DFT results

| Formula | Symmetry | Functional | First-order pressure coefficient of the electronic gap [meV/GPa] | Theoretical band-gap deformation potential dE_g/d ln V [eV] | Theoretical logarithmic volume derivative of the minimum direct bandgap [eV] | Bulk modulus −V(∂P/∂V) [GPa] |
|---|---|---|---|---|---|---|
| C13H11NSSe | P-1, no. 2 | r2SCAN+rVV10 | -95.7 | 1.10 | 1.15 | 11.5 |